Compound, Space group, System, Method, Remark, Highest optical phonon frequency at Γ [cm⁻¹]
trigonal InAl3Sb4, P3m1, "+3% biaxial strain in the (11-20) plane, other dimensions held", DFT-r2SCAN, without LO-TO splitting, 302